DFT-r2SCAN run on NbAsSe5 (space group P21/m), sheet, 2 layers finished: electron work function = 4.79 eV
DFT-r2SCAN run on barium magnesium aluminum arsenide (Ba2MgAl2As4) (space group C2/m), (0 1 0)-oriented surface, slab thickness = 6.1 Å (remark: doubtful: the cell's symmetry or starting geometry may have kept it from a lower structure) finished: electron work function = 3.30 eV
vdW-DF-cx run on Hf3PTe3(0 1 0) (space group P2_1/m), slab thickness = 9.6 Å finished: electron work function = 4.16 eV
DFT-PBEsol run on Ag-Sn compound Ag8Sn (space group I4/mmm), (0 0 1)-oriented surface, slab thickness = 4.1 Å (remark: doubtful) finished: electron work function = 4.38 eV
rev-vdW-DF2 run on Nb-W-Mo compound Nb2W2Mo (space group Fmm2), (1 1 0)-oriented surface, slab thickness = 9.1 Å finished: electron work function = 4.28 eV
HSE12 run on yttrium iridium boride (YIr2B2) (space group Fddd), (0 1 0)-oriented surface, slab thickness = 9.2 Å finished: electron work function = 4.68 eV
DFT-PBEsol run on HfZrRuRh (space group F-43m), (110) surface, 6.9 Å film finished: electron work function = 4.28 eV
DFT-PBEsol run on Ti-V-Mo compound TiV2Mo, (110) slab, around 9 angstroms thick, outermost titanium swapped out for tantalum finished: electron work function = 4.79 eV
DFT-PBEsol run on YMn2GeSi, (100) slab, around 8 angstroms thick, outermost manganese swapped out for iron finished: electron work function = 4.06 eV
DFT-r2SCAN run on W-Rh-Pt-Ni compound WRhPt3Ni (space group Cmcm), (1 1 0)-oriented surface, slab thickness = 8.1 Å finished: electron work function = 4.94 eV
mBEEF run on Rh-Al compound Rh5Al, (101) slab, around 11 Å thick, {331} surface in the parent cubic setting finished: electron work function = 4.60 eV
DFT-HSE06 run on lanthanum rhodium germanide (LaRhGe2) (space group Cmcm), (0 0 1)-oriented surface, slab thickness = 8.7 Å finished: electron work function = 4.02 eV
HISS run on Pd-Ni-Au compound PdNiAu6 (space group I4/mmm), (1 0 0)-oriented surface, slab thickness = 8.1 Å finished: electron work function = 5.20 eV
DFT-r2SCAN run on SrLaCu2As2 (space group P-3m1), (11-20) surface, 8.3 Å film finished: electron work function = 2.96 eV
DFT-HSE06 run on nickel gold tin antimonide (NiAuSnSb) (space group P3m1), (11-20)-oriented surface, slab thickness = 10.3 Å finished: electron work function = 4.63 eV
DFT (LDA) run on MgMo4Ir5 (space group P4/mmm), (110) surface, 7.8 Å film finished: electron work function = 4.58 eV
DFT-r2SCAN run on lanthanum gold aluminum germanide (La2AuAl6Ge4) (space group R-3m), (10-11)-oriented surface, slab thickness = 3.7 Å finished: electron work function = 4.22 eV
DFT-r2SCAN run on Mg-Zr-Rh-In compound MgZrRhIn (space group F-43m), (1 1 0)-oriented surface, slab thickness = 4.6 Å finished: electron work function = 3.85 eV
HSE12s run on calcium gold arsenide (CaAuAs) (space group P-6m2), (11-20)-oriented surface, slab thickness = 19.5 Å finished: electron work function = 3.90 eV
DFT-PBEsol run on GaBNP, Ge_{Ga} in a sheet, substituted fraction x = 1/8 finished: electron work function = 3.64 eV
DFT-HSE06 run on Nb-Mo-Co compound Nb2MoCo (space group Fm-3m), (1 1 0)-oriented surface, slab thickness = 4.4 Å (remark: doubtful) finished: electron work function = 4.33 eV
DFT-r2SCAN run on Ru3CuAl2 (space group P-3m1), (10-10) surface, 7.3 Å film finished: electron work function = 4.75 eV
r2SCAN+rVV10 run on Co-Ag-Cu compound CoAg3Cu2 (space group C2/m), (1 0 0)-oriented surface, slab thickness = 12.3 Å finished: electron work function = 4.34 eV
DFT-PBEsol run on LaRhNiSnSb (space group P4/nmm), (100) surface, 4.4 Å film finished: electron work function = 3.88 eV